First-principles data

TiMoN2 (Pnnm, no. 58) was studied in RPA@r2SCAN (remark: doubtful: it includes the strain energy of another functional's geometry), where its formation energy per atom equals -1.0 eV/atom.